{"formula": "LuZn2SbSO5", "sg": "#1", "xc": "MACE-MPA-0+D3(BJ) (machine-learned potential)", "Hill shear modulus [GPa]": 59.28, "VRH Young's modulus [GPa]": 156.4, "Poisson's ratio (Voigt–Reuss–Hill average)": 0.319, "vL (polycrystal) [km s⁻¹]": 5.686, "aggregate shear-wave velocity VS [km s⁻¹]": 2.929, "θD^el [K]": 415.7}
{"formula": "CaZnGe", "sg": "#216", "xc": "PET-MAD-S 1.6 (machine-learned potential)", "Hill shear modulus [GPa]": 24.29, "VRH Young's modulus [GPa]": 63.80, "elastic stiffness coefficient c11 [GPa]": 102.4, "elastic stiffness coefficient c12 [GPa]": 34.25, "elastic stiffness coefficient c44 [GPa]": 19.31, "Poisson's ratio (Voigt–Reuss–Hill average)": 0.313}
{"formula": "TaRuAs", "sg": "#216", "xc": "PET-MAD-S 1.6+D3(BJ) (machine-learned potential)", "Hill shear modulus [GPa]": 71.16, "VRH Young's modulus [GPa]": 190.8, "elastic stiffness coefficient c11 [GPa]": 277.1, "elastic stiffness coefficient c12 [GPa]": 161.2, "elastic stiffness coefficient c44 [GPa]": 81.61, "Poisson's ratio (Voigt–Reuss–Hill average)": 0.341}
{"formula": "Cd3MgSeTe3", "sg": "#160", "xc": "PET-OMAD-S (machine-learned potential)", "Hill shear modulus [GPa]": 13.41, "VRH Young's modulus [GPa]": 36.28, "elastic stiffness coefficient c11 [GPa]": 62.65, "elastic stiffness coefficient c12 [GPa]": 31.40, "elastic stiffness coefficient c13 [GPa]": 28.85, "elastic stiffness coefficient c33 [GPa]": 66.13}
{"formula": "Ca6Se4S", "sg": "#5", "xc": "GGA-PBEsol", "Hill shear modulus [GPa]": 30.64, "VRH Young's modulus [GPa]": 75.10, "highest Γ-point phonon frequency of the simulation cell [cm-1]": 247.1, "enthalpy of mixing ΔH_mix from the C2/m end members Ca6S5 and Ca6Se5 [meV per atom]": 4.462, "Poisson's ratio (Voigt–Reuss–Hill average)": 0.226, "vL (polycrystal) [km s⁻¹]": 5.082}
{"formula": "Cd6MgSe3Te4", "sg": "#160", "xc": "GGA-PBEsol", "Hill shear modulus [GPa]": 14.18, "VRH Young's modulus [GPa]": 38.42, "elastic stiffness coefficient c11 [GPa]": 67.07, "elastic stiffness coefficient c12 [GPa]": 34.25, "elastic stiffness coefficient c13 [GPa]": 30.84}
{"formula": "NaGaSnS4", "sg": "#82", "xc": "PET-OMAD-S (machine-learned potential)", "Hill shear modulus [GPa]": 7.37, "VRH Young's modulus [GPa]": 19.70, "elastic stiffness coefficient c11 [GPa]": 38.97, "elastic stiffness coefficient c12 [GPa]": 11.93, "elastic stiffness coefficient c13 [GPa]": 16.47, "elastic stiffness coefficient c33 [GPa]": 20.21}
{"formula": "YAuSSe", "sg": "#35", "xc": "MACE-MPA-0 (machine-learned potential)", "Hill shear modulus [GPa]": 24.09, "VRH Young's modulus [GPa]": 63.78, "Poisson's ratio (Voigt–Reuss–Hill average)": 0.324, "vL (polycrystal) [km s⁻¹]": 3.597, "aggregate shear-wave velocity VS [km s⁻¹]": 1.836, "θD^el [K]": 215.2}
{"formula": "CuGa3Sb2Te2", "sg": "#115", "xc": "PET-MAD-S 1.6 (machine-learned potential)", "Hill shear modulus [GPa]": 26.52, "VRH Young's modulus [GPa]": 67.50, "elastic stiffness coefficient c11 [GPa]": 89.80, "elastic stiffness coefficient c12 [GPa]": 19.78, "elastic stiffness coefficient c13 [GPa]": 38.47, "elastic stiffness coefficient c33 [GPa]": 71.64}
{"formula": "ordered Mg0.75Zn0.25Se", "sg": "#8", "xc": "MACE-MPA-0 (machine-learned potential)", "Hill shear modulus [GPa]": 18.74, "VRH Young's modulus [GPa]": 49.77, "highest Γ-point phonon frequency of the simulation cell [cm-1]": 281.3, "Poisson's ratio (Voigt–Reuss–Hill average)": 0.328, "vL (polycrystal) [km s⁻¹]": 4.523, "aggregate shear-wave velocity VS [km s⁻¹]": 2.289}
{"formula": "YZrAl6", "sg": "P-6m2", "xc": "PET-OMat-S (machine-learned potential)", "Hill shear modulus [GPa]": 45.63, "VRH Young's modulus [GPa]": 115.6, "elastic stiffness coefficient c11 [GPa]": 122.9, "elastic stiffness coefficient c12 [GPa]": 56.61, "elastic stiffness coefficient c13 [GPa]": 60.51, "elastic stiffness coefficient c33 [GPa]": 144.5}
{"formula": "BaSrMo2O8", "sg": "#119", "xc": "PET-MAD-S 1.6 (machine-learned potential)", "Hill shear modulus [GPa]": 22.31, "VRH Young's modulus [GPa]": 59.70, "elastic stiffness coefficient c11 [GPa]": 113.2, "elastic stiffness coefficient c12 [GPa]": 26.20, "elastic stiffness coefficient c13 [GPa]": 34.12, "elastic stiffness coefficient c33 [GPa]": 142.9}
{"formula": "Sc2TeS2", "sg": "#9", "xc": "PET-OMAD-S (machine-learned potential)", "Hill shear modulus [GPa]": 37.41, "VRH Young's modulus [GPa]": 90.77, "highest Γ-point phonon frequency of the simulation cell [cm-1]": 327.9, "enthalpy of mixing ΔH_mix from the C2/c end members Sc2S3 and Sc2Te3 [meV per atom]": 53.18, "Poisson's ratio (Voigt–Reuss–Hill average)": 0.213, "vL (polycrystal) [km s⁻¹]": 4.971}
{"formula": "LuSbSe", "sg": "#139", "xc": "SevenNet-0 (machine-learned potential)", "Hill shear modulus [GPa]": 19.69, "VRH Young's modulus [GPa]": 53.08, "elastic stiffness coefficient c11 [GPa]": 107.9, "elastic stiffness coefficient c12 [GPa]": 61.67, "elastic stiffness coefficient c13 [GPa]": 26.27, "elastic stiffness coefficient c33 [GPa]": 91.04}
{"formula": "ordered W0.5Mo0.5Ru", "sg": "#139", "xc": "PET-OMAD-S (machine-learned potential)", "Hill shear modulus [GPa]": 105.4, "VRH Young's modulus [GPa]": 283.1, "elastic stiffness coefficient c11 [GPa]": 379.4, "elastic stiffness coefficient c12 [GPa]": 259.1, "elastic stiffness coefficient c13 [GPa]": 259.1, "elastic stiffness coefficient c33 [GPa]": 402.0}
{"formula": "Ba4As2HBr", "sg": "R-3m", "xc": "GGA-PBEsol", "Hill shear modulus [GPa]": 12.87, "VRH Young's modulus [GPa]": 31.73, "elastic stiffness coefficient c11 [GPa]": 52.75, "elastic stiffness coefficient c12 [GPa]": 18.01, "elastic stiffness coefficient c13 [GPa]": 17.03}
{"formula": "TiNb2Si2", "sg": "P4/mbm", "xc": "PET-OMat-S (machine-learned potential)", "Hill shear modulus [GPa]": 111.4, "VRH Young's modulus [GPa]": 275.4, "elastic stiffness coefficient c11 [GPa]": 314.4, "elastic stiffness coefficient c12 [GPa]": 95.26, "elastic stiffness coefficient c13 [GPa]": 113.0, "elastic stiffness coefficient c33 [GPa]": 293.8}
{"formula": "Zn3CdSb4P4", "sg": "#1", "xc": "GGA-PBEsol", "Hill shear modulus [GPa]": 25.31, "VRH Young's modulus [GPa]": 64.27, "highest Γ-point phonon frequency of the simulation cell [cm-1]": 414.7, "enthalpy of mixing ΔH_mix from the C2 end members CdSbP and ZnSbP [meV per atom]": 6.885, "Poisson's ratio (Voigt–Reuss–Hill average)": 0.270, "vL (polycrystal) [km s⁻¹]": 3.809}
{"formula": "Ag2SnS2Te", "sg": "#44", "xc": "GGA-PBEsol", "Hill shear modulus [GPa]": 14.01, "VRH Young's modulus [GPa]": 38.66, "Poisson's ratio (Voigt–Reuss–Hill average)": 0.380, "vL (polycrystal) [km s⁻¹]": 3.612, "aggregate shear-wave velocity VS [km s⁻¹]": 1.587, "θD^el [K]": 179.6}
{"formula": "Cs2BaMg2S4", "sg": "C2/m", "xc": "GGA-PBEsol", "Hill shear modulus [GPa]": 13.34, "VRH Young's modulus [GPa]": 33.31, "Poisson's ratio (Voigt–Reuss–Hill average)": 0.249, "vL (polycrystal) [km s⁻¹]": 3.375, "aggregate shear-wave velocity VS [km s⁻¹]": 1.952}
{"formula": "ordered AlP0.8As0.2", "sg": "#44", "xc": "GFN1-xTB (tight binding)", "Hill shear modulus [GPa]": 36.37, "VRH Young's modulus [GPa]": 92.89, "Poisson's ratio (Voigt–Reuss–Hill average)": 0.277, "HV (empirical estimate) [GPa]": 5.492, "vL (polycrystal) [km s⁻¹]": 6.757, "aggregate shear-wave velocity VS [km s⁻¹]": 3.752}
{"formula": "Mg6LaTi", "sg": "P4/mmm", "xc": "PET-OMat-S (machine-learned potential)", "remark": "not the ground state", "Hill shear modulus [GPa]": 26.38, "VRH Young's modulus [GPa]": 65.79, "elastic stiffness coefficient c11 [GPa]": 93.06, "elastic stiffness coefficient c12 [GPa]": 4.47, "elastic stiffness coefficient c13 [GPa]": 32.98, "elastic stiffness coefficient c33 [GPa]": 62.82}
{"formula": "PtIrNi2Al4", "sg": "#25", "xc": "MACE-MPA-0 (machine-learned potential)", "Hill shear modulus [GPa]": 52.16, "VRH Young's modulus [GPa]": 143.6, "Poisson's ratio (Voigt–Reuss–Hill average)": 0.377, "vL (polycrystal) [km s⁻¹]": 5.220, "aggregate shear-wave velocity VS [km s⁻¹]": 2.323, "θD^el [K]": 330.6}
{"formula": "W3MoS4O4", "sg": "#6", "xc": "PET-OMAD-S+D3(BJ) (machine-learned potential)", "Hill shear modulus [GPa]": 41.87, "VRH Young's modulus [GPa]": 105.0, "highest Γ-point phonon frequency of the simulation cell [cm-1]": 621.4, "enthalpy of mixing ΔH_mix from the Pmm2 end members W3MoS8 and W3MoO8 [meV per atom]": 48.72, "Poisson's ratio (Voigt–Reuss–Hill average)": 0.254}
{"formula": "Al6P5As", "sg": "#25", "xc": "PET-OMAD-S (machine-learned potential)", "Hill shear modulus [GPa]": 41.26, "VRH Young's modulus [GPa]": 105.6, "Poisson's ratio (Voigt–Reuss–Hill average)": 0.280, "HV (empirical estimate) [GPa]": 6.231, "vL (polycrystal) [km s⁻¹]": 7.205, "aggregate shear-wave velocity VS [km s⁻¹]": 3.983}
{"formula": "Mn2FeGe", "sg": "F-43m", "xc": "PET-OMat-S (machine-learned potential)", "Hill shear modulus [GPa]": 104.8, "VRH Young's modulus [GPa]": 270.1, "elastic stiffness coefficient c11 [GPa]": 307.8, "elastic stiffness coefficient c12 [GPa]": 165.5, "elastic stiffness coefficient c44 [GPa]": 135.8, "Poisson's ratio (Voigt–Reuss–Hill average)": 0.289}
{"formula": "Ti2MoNi", "sg": "#123", "xc": "PET-OMat-S (machine-learned potential)", "Hill shear modulus [GPa]": 39.87, "VRH Young's modulus [GPa]": 110.3, "elastic stiffness coefficient c11 [GPa]": 235.8, "elastic stiffness coefficient c12 [GPa]": 155.2, "elastic stiffness coefficient c13 [GPa]": 92.18, "elastic stiffness coefficient c33 [GPa]": 265.3}
{"formula": "In2GaAlP3Bi", "sg": "#8", "xc": "GGA-PBEsol", "Hill shear modulus [GPa]": 30.52, "VRH Young's modulus [GPa]": 78.66, "Poisson's ratio (Voigt–Reuss–Hill average)": 0.289, "vL (polycrystal) [km s⁻¹]": 4.464, "aggregate shear-wave velocity VS [km s⁻¹]": 2.434, "θD^el [K]": 275.3}
{"formula": "ordered Ba1.5Sr1.5Zn", "sg": "#71", "xc": "PET-MAD-S 1.6 (machine-learned potential)", "Hill shear modulus [GPa]": 8.73, "VRH Young's modulus [GPa]": 21.30, "highest Γ-point phonon frequency of the simulation cell [cm-1]": 104.1, "enthalpy of mixing ΔH_mix from the P4/mmm end members Sr3Zn and Ba3Zn [meV per atom]": 3.563, "Poisson's ratio (Voigt–Reuss–Hill average)": 0.220, "vL (polycrystal) [km s⁻¹]": 2.545}
{"formula": "V2GaC", "sg": "#160", "xc": "MACE-MPA-0 (machine-learned potential)", "Hill shear modulus [GPa]": 83.54, "VRH Young's modulus [GPa]": 214.1, "elastic stiffness coefficient c11 [GPa]": 307.1, "elastic stiffness coefficient c12 [GPa]": 113.8, "elastic stiffness coefficient c13 [GPa]": 115.8, "elastic stiffness coefficient c33 [GPa]": 197.6}
{"formula": "RuCo2GeSi2", "sg": "#99", "xc": "PET-OMat-S (machine-learned potential)", "Hill shear modulus [GPa]": 46.39, "VRH Young's modulus [GPa]": 127.9, "elastic stiffness coefficient c11 [GPa]": 270.8, "elastic stiffness coefficient c12 [GPa]": 148.0, "elastic stiffness coefficient c13 [GPa]": 151.9, "elastic stiffness coefficient c33 [GPa]": 180.5}
{"formula": "ZnSnSbP", "sg": "#9", "xc": "GGA-PBEsol", "Hill shear modulus [GPa]": 31.40, "VRH Young's modulus [GPa]": 79.84, "highest Γ-point phonon frequency of the simulation cell [cm-1]": 330.7, "enthalpy of mixing ΔH_mix from the I-42d end members ZnSnP2 and ZnSnSb2 [meV per atom]": 20.41, "Poisson's ratio (Voigt–Reuss–Hill average)": 0.271, "vL (polycrystal) [km s⁻¹]": 4.333}